Calculated properties

[binary-encounter-Bethe (BEB) theory on G0W0 levels//ωB97X-D3(BJ)] gaseous PF5, name: phosphorus pentafluoride (remark: this method missed its lab check): maximum total ionisation cross section by electron impact = 7.83 Å²